First-principles data

| compound | space group | case | theory | zero phonon line (hole capture at charge 0) [eV] | relaxation energy (hole capture at charge 0) [eV] | emission peak if radiative (hole capture at charge 0) [eV] | emission width at 300 K (hole capture at charge 0) [eV] |
|---|---|---|---|---|---|---|---|
| gallium aluminum phosphide Ga3AlP4 | P-43m | substitutional W on the Al site, chemically ordered alloy | DD-RSH-CAM | 1.29 | 0.09 | 1.20 | 0.16 |